crystal  method  gap between the layers' outermost nuclei [Å]
BL V2NiSe4  r2SCAN+rVV10  3.04